Simulation summary

Within r²SCAN+rVV10, ordered Cd0.2Zn0.8S0.4Se0.6 in Imm2 is found to have an E_form of -0.86 eV per atom.

Within DFT (r2SCAN), MoRu2Co in Pmm2 is found to have a ρ of 11.29 g cm⁻³, an average nearest-neighbour interatomic distance of 2.609 angstrom, a cell length a of 3.753 angstrom, a unit-cell edge length b of 3.758 angstrom, a c-axis lattice parameter of 7.449 angstrom and an average Mo-site bond length (12 nearest neighbors) of 2.649 angstrom.

Within PET-OMAD-S (machine-learned potential), ordered Zn0.5Cd0.5Sn2O3 in Pm (under 2.5 GPa pressure) is found to have an atomic volume of 15.9 Å3/atom.

Within DFT-PBEsol, ordered PbHgSe0.5Te1.5 in P-4m2 is found to have an E_form of -0.09 eV per atom.

AgZnGaSe3 in Cm was studied in MACE-MPA-0 (machine-learned potential), where its bulk elastic modulus equals 50 GPa.

Within WC, Nb2Co3Cu in R-3m (-2% biaxial strain in the (10-10) plane) is found to have an average DOS within approximately ±0.2 eV of the Fermi level of 1.288 states/eV per atom.

Within PBEsol+D3, BeZnPb2As4 in I-42m (constrained to the BeZnSn2As4 lattice) is found to have a calculated band gap of 0.00 eV.

Within DFT (r2SCAN), Ni2HfGe2 in I4/mmm is found to have an E_form of -0.49 eV per atom.

Within DFT-PBEsol, MgHfPtZn in P4/nmm is found to have an average DOS within approximately ±0.4 eV of the Fermi level of 0.407 states/eV per atom.

Within MVS, BaAgAsS4 in I-4 (remark: doubtful) is found to have a directionally averaged hole effective mass (harmonic mean) of 3.543 m_0.

Within SevenNet-0 (machine-learned potential), LuCuP2 in P4/nmm is found to have a frequency of the lowest Γ-point optical mode (negative values denote imaginary frequencies) of -149.2 cm⁻¹.

Within DD-r²SCANH, ordered Mg0.6Hg0.4Se in I-4m2 ((001) in-plane biaxial strain of +0.75%) is found to have a calculated minimum direct band gap of 1.614 eV.

Within hybrid DFT (HSE06), TaV2Cr4Mo in Pmmm is found to have a bulk elastic modulus of 248 GPa.

theta-Al2Cu in I4/mcm was studied in DFT (r2SCAN), where its cell length a equals 6.010 angstrom, its c-axis lattice parameter equals 4.776 angstrom, its ρ equals 4.524 g cm⁻³ and its average nearest-neighbour interatomic distance equals 2.501 angstrom. In the lab, Al2Cu (I4/mcm) shows a = 6.07, c = 4.87 Å (θ (tetragonal), precipitate in Al alloy matrix) and a density of 4.36 g/cm³ (θ).

Within r²SCAN+D3(BJ), CSe2 in P42/mnm (under 0.5 GPa pressure) is found to have a frequency of the lowest Γ-point optical mode (negative values denote imaginary frequencies) of 38.02 cm⁻¹.

Rb2PdH6 in Fm-3m ((001) in-plane biaxial strain of -0.5%) was studied in PBEsol0, where its calculated band gap equals 5.15 eV.

MnFeSe2 in P-4m2 was studied in r²SCAN+rVV10, where its total magnetic moment per atom equals 1.02 μ_B/atom.

Within HLE16, corundum-type In2O3 in R-3c (+2.25% shear strain between [1-100] and [11-20]) is found to have a conduction-band effective mass of 0.23 m_0. As measured, unstrained In2O3 (cubic, Ia-3) has an electron mass of 0.3 m_e.

C17H15NO4 in P1 (-2% biaxial strain in the (001) plane) was studied in r²SCAN+D3(BJ), where its mean in-plane stress (negative in compression) equals -0.272 GPa.

Al2W2O7 in C2/m (at 10 GPa) was studied in DFT-PBEsol, where its average DOS within approximately ±0.4 eV of the Fermi level equals 0.143 states/eV per atom.

Fe3N8 in R-3m (spins up-up-down) was studied in DFT (LDA), where its maximum local spin moment equals 1.034 μ_B and its ΔE vs. the FM-start solution equals 45.59 meV per Fe atom.

Within DFT (LDA), Mn2FeAs in F-43m is found to have an atomic volume of 10.9 Å3/atom.

Within GAM, La2Co2NiPt in Pmma (ordered, space group Pmma, 100% unlike pairs) (remark: doubtful: it includes the strain energy of another functional's geometry) is found to have an energy per atom referenced to the Pmma-ordered phase with 0% unlike pairs of -26.72 meV/atom.

Within DFT-PBEsol, MnCr2SiSe6 in R3 is found to have an atomic volume of 19.3 Å3/atom.